At the HSE06 level, K₂LiBP₂ [C2/m] shows a theoretical band gap E_g of 2.38 eV.
According to DD-RSH-CAM, BaSnO₃ [R3̄] has a theoretical max. energy gap near E_F of 5.893 eV and a theoretical occupied-unoccupied gap of 5.893 eV. When BaSnO3 (perovskite, Pm-3m) is measured, the band gap is 3.1 eV.
At the r2SCAN+SOC level, the (100) surface of YbAu₂Si₂ [I4/mmm] (10.6 Å thick film) (remark: doubtful: it includes the strain energy of another functional's geometry) shows a specific surface energy of 1.14 J/m².
At the HISS level, the (100) surface of Y₂InSn₂ [P4/mbm] (3.9 Å thick film) (remark: doubtful: it includes the strain energy of another functional's geometry) shows a specific surface energy of 1.00 J/m².